{"compound": "gas-phase reaction WCl3 → WCl2 + Cl", "method": "r²SCAN+rVV10//PBE0-D3(BJ)", "remark": "a ground state's spin is unsure", "molar enthalpy of reaction at 298 K [kJ mol⁻¹]": 437.2}
{"compound": "gas-phase reaction HfCp2Cl2 + NH3 → HfCpCl2(NH2) + CpH", "method": "CCSD(T)//PBE0-D3(BJ)", "remark": "not checked against measurements", "reaction enthalpy change, ΔH_rxn (298 K) [kJ mol⁻¹]": 66.1}
{"compound": "exchange reaction TiCl₄(g) + SiH₂I₂(g) → TiCl₃I(g) + SiH₂ClI(g)", "method": "ωB97M-V//ωB97X-D3(BJ)", "remark": "not checked against measurements", "enthalpy change from reactants to products at 298 K [kJ mol⁻¹]": -1.0, "reaction Gibbs energy ΔrG at 100 °C and 1 bar [kJ mol⁻¹]": -6.9, "reaction Gibbs energy ΔrG at 200 °C and 1 bar [kJ mol⁻¹]": -8.3, "reaction Gibbs energy ΔrG at 300 °C and 1 bar [kJ mol⁻¹]": -9.7, "reaction Gibbs energy ΔrG at 400 °C and 1 bar [kJ mol⁻¹]": -11.0}
{"compound": "the gas-phase protolysis Ru(EtCp)(dmpd) + N2H4 → Ru(NH2NH)(dmpd) + EtCpH", "system": "EtCpH: 1-ethylcyclopentadiene, dmpd: 2,4-dimethylpentadienyl", "method": "PW6B95-D3(BJ)//ωB97X-D3(BJ)", "remark": "the same calculation in ωB97M-V missed its lab check on transition metals' reaction enthalpies", "enthalpy change from reactants to products at 298 K [kJ mol⁻¹]": 192.3}
{"compound": "the gas-phase reaction SiHMe3 + HF → SiHMe2F + CH4", "method": "r²SCAN-D4//PBE0-D3(BJ)", "reaction enthalpy change, ΔH_rxn (298 K) [kJ mol⁻¹]": -150.6}
{"compound": "gas-phase reaction TaI5 + HF → TaFI4 + HI", "method": "PBE0-D3(BJ)", "reaction enthalpy change, ΔH_rxn (298 K) [kJ mol⁻¹]": -26.9, "reaction entropy at a temperature of 298 K and a pressure of 1 bar [J/(mol K)]": 15}
{"compound": "gas-phase reaction PhMe → cyclo[C(CH2)CHCHCHCHCH] + H", "method": "optB88-vdW//PBE0-D3(BJ)", "molar enthalpy of reaction at 298 K [kJ mol⁻¹]": 363.0}
{"compound": "gas-phase reaction Si(nPr)(OMe)3 → SiH(OMe)3 + propene", "method": "ωB97M-V//PBE0-D3(BJ)", "remark": "not checked against measurements", "reaction enthalpy change, ΔH_rxn (298 K) [kJ mol⁻¹]": 127.2, "Gibbs free energy of reaction at 298 K and 1 bar [kJ mol⁻¹]": 74, "Gibbs free energy of reaction at 500 K and 1 bar [kJ mol⁻¹]": 36, "Gibbs free energy of reaction at 700 K and 1 bar [kJ mol⁻¹]": -2}
{"compound": "gas-phase reaction ZnHEt → ZnH2 + C2H4", "method": "ωB97M(2)//PBE0-D3(BJ)", "remark": "not checked against measurements", "reaction enthalpy change, ΔH_rxn (298 K) [kJ mol⁻¹]": 106.3}
{"compound": "the gas-phase protolysis TiCl4 + HI → TiCl3I + HCl", "method": "CCSD(T)//ωB97X-D3(BJ)", "remark": "the same calculation in ωB97M-V missed its lab check on transition metals' reaction enthalpies", "enthalpy change from reactants to products at 298 K [kJ mol⁻¹]": 4.0}
{"compound": "gas-phase reaction SiCl3OC(CH3)(CHC(CH3)(O)) → SiCl3OC(CH3)(CHCO) + CH3", "method": "RPBE//PBE0-D3(BJ)", "remark": "not checked against measurements", "molar enthalpy of reaction at 298 K [kJ mol⁻¹]": 312.6}
{"compound": "gas-phase reaction Al(CH3CH(CH3)O)(CH3)2 + SiH3OH → Al(CH3CH(CH3)O)(OSiH3)(CH3) + CH4", "system": "second reactant: a molecular model of a lone silanol, in its smallest model; surface modeled: silica", "method": "PBE0-D3(BJ)//ωB97X-D3(BJ)", "remark": "not checked against measurements", "enthalpy change from reactants to products at 298 K [kJ mol⁻¹]": -162.2}